Computed values

Within PET-OMAD-S (machine-learned potential), Ti2PtS2Se4 in P3m1 (remark: doubtful: it includes the strain energy of another functional's geometry) is found to have an E_form of -0.92 eV per atom.
TiGe in P4/nmm was studied in DFT (PBE), where its electronic density of states near the Fermi level (within about 0.2 eV) equals 0.641 states/eV per atom.
Mn2NCl in P3m1 (spins alternating (11-20) planes) was studied in DFT (PBE), where its net spin moment equals 0.00 Bohr magnetons per atom.
Within DFT (PBE), Co2CO in P-6m2 is found to have a net spin moment of 0.52 Bohr magnetons per atom.
Within DFT (PBE), Hf2ZrTi2N5 in Imm2 (-1.6% biaxial strain in the (100) plane) is found to have a volume per atom of 10.8 Å³/atom.
Within DFT (PBE), SnSiO4 in F-43m is found to have an electron band mass of 0.46 m_e.
Within MACE-MPA-0 (machine-learned potential), Pb2HfTiO6 in P4mm is found to have a volume per atom of 14.0 Å³/atom.
A free-standing 2D crystal of GeWTe3 was studied in DFT (PBEsol), where its ionization energy equals 4.38 eV.
Within GFN1-xTB (tight binding), InB5N6 in Amm2 (remark: doubtful: it relaxed to a cell whose proportions differ from the given one's by over 8%) is found to have a volume per atom of 13.8 Å³/atom.
rock-salt HfC in Fm-3m was studied in PW91 (remark: without LO-TO splitting), where its ω_max(Γ) equals 424 cm-1.
Sr2NiGe2Si in Fddd was studied in DFT (PBE), where its E_form equals -0.55 eV per atom.
ZnSnN2 in P-6m2 was studied in PBE+D3(BJ), where its volume per atom equals 13.2 Å³/atom.
Within DFT (PBE), Bi2Mn2O3Se2 in I4/mmm (+3% uniaxial strain along [100], other dimensions held) (remark: not the ground state) is found to have an electronic density of states near the Fermi level (within about 0.2 eV) of 0.295 states/eV per atom, a DOS spin polarization near E_F of 6.77 %, a largest local magnetic moment (spin contribution) of 3.613 Bohr magnetons, a strain energy of 6.452 meV atom⁻¹ and a σ_uniaxial (tensile > 0) of 3.746 GPa.
Within GFN1-xTB (tight binding), Sn11Si in Cm is found to have a compression modulus of 56 GPa.
Within DFT (r2SCAN), YScAlN3 in Imm2 (+3.6% biaxial strain in the (001) plane) is found to have an electron band mass of 0.36 m_e.
A free-standing 2D crystal of WSSe was studied in PET-MAD-S 1.6 (machine-learned potential) (remark: without LO-TO splitting), where its ω_max(Γ) equals 405 cm-1.